First-principles data

- Al(N(CH3)2)2(iPr-amd) adsorbed on Al-terminated θ-CuAl2(001), iPr-amd: N,N'-diisopropylacetamidinate: rev-vdW-DF2 shortest bond between an Al atom of the adsorbate and an Al atom of the surface 2.96 Å, d(N_ads–Al_surf), shortest 2.03 Å, adsorbate Al–C bond length 2.42 Å, longest carbon-carbon bond length in the adsorbate 1.54 Å, maximum Al-N bond length within the adsorbate 2.06 Å, maximum C-N bond length within the adsorbate 1.49 Å
- Al(CH$_{3}$)$_{2}$F adsorbed on the Al-terminated RuAl(100) surface: rev-vdW-DF2 shortest bond between an Al atom of the adsorbate and an Al atom of the surface 2.60 Å, d(Al_ads–Ru_surf), shortest 2.62 Å, d(C_ads–Al_surf), shortest 2.29 Å, d(F_ads–Al_surf), shortest 1.87 Å, maximum Al-C bond length within the adsorbate 2.11 Å, adsorbate Al–F bond length 1.86 Å
- Al(N(CH$_{3}$)$_{2}$)(C$_{2}$H$_{5}$)* on Al/Sc-terminated Al$_{3}$Sc(111): rev-vdW-DF2 shortest bond between an Al atom of the adsorbate and an Al atom of the surface 2.66 Å, d(Al_ads–Sc_surf), shortest 2.87 Å, d(N_ads–Sc_surf), shortest 2.31 Å, adsorbate Al–C bond length 1.98 Å, length of the C–C bond in the adsorbed state 1.53 Å, adsorbate Al–N bond length 1.93 Å